## Sb2TeSe2 (No. 165)
r²SCAN+D4 results
magnetic moment: 0.00 μB/atom

## Y4PoTe5 (No. 22)
r²SCAN+rVV10 results
magnetic moment: 0.00 μB/atom

## KYPt4 (No. 164)
DFT-r2SCAN results
magnetic moment: 0.00 μB/atom

## W4PoO15 (No. 2)
r²SCAN+U results
magnetic moment: 0.00 μB/atom